Relaxed structures from a DFT study of the gas-phase protolysis Ru(C2H5)Cp(CO)2 + HBr → Ru(C2H5)Br(CO)2 + CpH

They can include metastable forms and fragments. Learned potentials proposed many of the starting structures.

The products' complex (1 Br, 9 C, 11 H, 2 O and 1 Ru atoms, singlet), relaxed in ωB97X-D3(BJ):
24
pbc="F F F"
Ru -0.161 0.323 0.779
C -1.011 -0.21 2.585
H -0.527 -1.011 3.157
H -1.257 0.654 3.21
C -2.106 -0.654 1.667
H -2.312 -1.733 1.674
H -3.025 -0.056 1.735
H -1.846 -0.486 0.526
C -0.188 -0.777 -2.22
H -0.942 -1.508 -2.519
C -0.492 0.497 -1.522
H -1.468 0.987 -1.523
C 0.706 1.15 -1.266
H 0.782 2.218 -1.059
C 1.837 0.337 -1.858
H 2.298 0.917 -2.679
C 1.141 -0.885 -2.4
H 1.664 -1.73 -2.851
C 0.752 -1.307 0.695
O 1.323 -2.298 0.682
C 1.339 1.204 1.47
O 2.239 1.746 1.914
Br -1.398 2.519 0.956
H 2.653 0.102 -1.154
